We ran r2SCAN on Pd13Tl9 (P-3m1) (r2SCAN structure) and found that its mean Fermi velocity is 5.40 ×10⁵ m/s. When monoclinic Ir2Al9 (P2_1/c) (crystal structure from r²SCAN, cell edges a, b, c in order of increasing length) is calculated with r2SCAN, the mean Fermi velocity is 5.91 ×10⁵ m/s.